Calculated properties

| Formula | Symmetry | Case | Method | Remark | Computed band gap [eV] | lab value |
|---|---|---|---|---|---|---|
| Hg8Zn3TiTe12 | P1 | - | HSE | - | 0.52 | - |
| Y2SiO5 | C2/c | - | HSE | - | 6.21 | - |
| LiGeBO4 | I-4 | - | HSE | - | 6.79 | - |
| NaPr(CO3)2 | Pmc21 | start: r²SCAN | GW (G₀W₀@r2SCAN) | 4f levels left out | 8.16 | - |
| LiCdGe | P21/c | - | r²SCAN | - | 0.00 | - |
| fergusonite neodymium niobate | - | - | HSE | 4f levels left out | 5.34 | - |
| In2Ge2O7 (indium germanate) | P21/c | - | HSE | - | 3.75 | In2Ge2O7 (C2/m): band gap = 4.43 eV |
| TiAg3 | P4/nmm | - | r²SCAN | - | 0.00 | - |
| Mg3CdSe4 | P-43m | - | DD-RSH-CAM with spin-orbit coupling | - | 3.67 | - |
| Tl2ThTe3 | C2/m | - | G0W0 with spin-orbit coupling | - | 2.09 | - |
| AgSbS | Pnma | no spin | r2SCAN+rVV10 | - | 0.27 | - |
| PbSe | Cmcm | - | r2SCAN+rVV10 | - | 1.16 | PbSe (phase not stated): band gap = 0.26 eV (direct, at L point) |